* K$_2$CuP [#63], temperature: 300, doping: 20: DFT-r2SCAN complexity factor N$_v$*K* at a hole doping level of 10²⁰ cm⁻³ and T = 300 K 1.0, (S²σ)_max for hole doping (CRTA, τ = 10 fs, T = 300 K) 8.9 μW/(cm K²), (S²σ)_max for hole doping along the highest-PF axis (CRTA, τ = 10 fs, T = 300 K) 18.9 μW/(cm K²), p-type PF_best/PF_worst at 300 K and the optimal doping for the best axis 106.9
* CsInBiSb [#7], temperature: 300, doping: 20: DFT-r2SCAN complexity factor N$_v$*K* at a hole doping level of 10²⁰ cm⁻³ and T = 300 K 1.6, (S²σ)_max for hole doping (CRTA, τ = 10 fs, T = 300 K) 5.8 μW/(cm K²), (S²σ)_max for hole doping along the highest-PF axis (CRTA, τ = 10 fs, T = 300 K) 11.0 μW/(cm K²), p-type PF_best/PF_worst at 300 K and the optimal doping for the best axis 379.2